## Sc₃ZnN₂ (P6₃/mmc, hexagonal), cobalt substitutional on zinc, 1/8 substitution
SevenNet-l3i5 (machine-learned potential) results
substitution energy E_sub: 1.67 eV

## MnZnGa₂ (P4/mmm, tetragonal), iron substitutional on manganese, 1/8 substitution
DFT (PBEsol) results
substitution energy E_sub: 0.23 eV

## Mg₇ZnO₈ (Cm, monoclinic), fluorine substitutional on oxygen (site 3 of 8), 1/32 substitution
HSE06 hybrid DFT results
remark: doubtful: it includes the strain energy of another functional's geometry
substitution energy E_sub: 1.15 eV

## BaCuSn (P6₃/mmc, hexagonal), gold substitutional on copper, 1/8 substitution
r2SCAN meta-GGA results
substitution energy E_sub: -1.02 eV

## Hf₅Ru₃ (P4/mmm, tetragonal), gold substitutional on ruthenium (site 1 of 2), 1/12 substitution
r2SCAN meta-GGA results
substitution energy E_sub: 0.63 eV

## Sc₅Co₂Au (Fmmm, orthorhombic), nickel substitutional on gold, 1/4 substitution
DFT (PBEsol) results
substitution energy E_sub: 1.13 eV

## Ca₂Pd₃AgSb₄ (C222, orthorhombic), cobalt substitutional on palladium (5-fold site), 1/9 substitution
DFT (PBEsol) results
substitution energy E_sub: 0.69 eV

## TiV2Pt9 (P4/mmm), Sn substituting for V, 1 in 8
DFT (PBEsol) results
substitution energy E_sub: 0.25 eV